## CCH2CH2CCCH2CHC* fragmentation step giving CH2CCCH2CHC* + CH2C* on an Ir(211) slab
optB88-vdW//rev-vdW-DF2 results
remark: not checked against measurements
reaction energy relative to isolated adsorbed species, without coadsorbate interactions: 0.14 eV

## bond scission of adsorbed CH3CHCHC that gives CH2CHCHC* and H* on molybdenum (110)
optB88-vdW//rev-vdW-DF2 results
remark: not checked against measurements
reaction energy relative to isolated adsorbed species, without coadsorbate interactions: -0.52 eV

## Si(111), with one H on each top Si atom, etch step (*Si)GeH2Cl → *SiCl + GeH2(g) (GeH2 leaving), 1.15 nm² cell
ωB97M-V//r²SCAN+rVV10 results
remark: r2SCAN+rVV10 missed its lab check on desorption
ΔE to the separated products: 1.76 eV

## reaction Ru(dmpd)2* → Ru(dmpd)* + dmpd* on Ru(0001), dmpd: 2,4-dimethylpentadienyl
optB88-vdW//rev-vdW-DF2 results
remark: this method puts whole depositions too far uphill
reaction energy relative to isolated adsorbed species, without coadsorbate interactions: -3.02 eV

## TiCl4* → TiCl3* + Cl* on the Si-terminated C54-TiSi2(111) surface
RPBE//rev-vdW-DF2 results
remark: this method puts whole depositions too far uphill
reaction energy relative to isolated adsorbed species, without coadsorbate interactions: -0.40 eV

## the reaction CH3Cl* → CH3* + Cl* on Ru/Si-terminated CsCl-type RuSi(110)
RPBE//rev-vdW-DF2 results
remark: not checked against measurements
reaction energy relative to isolated adsorbed species, without coadsorbate interactions: -0.35 eV

## conversion of Ta(CH3C(CH2)CH3)F4* to TaF4* plus CH3C(CH2)CH3* on the Al3Ta(110) slab terminated by aluminum
r²SCAN+rVV10//rev-vdW-DF2 results
remark: this method puts whole depositions too far uphill
reaction energy relative to isolated adsorbed species, without coadsorbate interactions: 0.26 eV

## a-SiO2 (4.1 OH/nm²), reaction O-[C4H12NSi]* + Ti(NMe2)4 → O-Ti(NMe2)3* + [C4H12NSi]NMe2 (Ti(NMe2)4 = tetrakis(dimethylamido)titanium) at a full inhibitor layer of bis(dimethylamino)dimethylsilane (bound by SiMe2(NMe2)2 + H* → SiC4H12N* + C2H7N; 2.1 per nm²), less one molecule per cell,, 1.45 nm² of surface per supercell
HSE06-D3(BJ)//r²SCAN+rVV10 results
remark: not checked against measurements; one patch of a glass that a learned potential made; the reference layer relaxed to a lower form; the slab has a lower form
reaction energy to the adsorbed products, relative to the separated reactants: 0.06 eV
overall reaction energy, separated reactants to separated products: -0.25 eV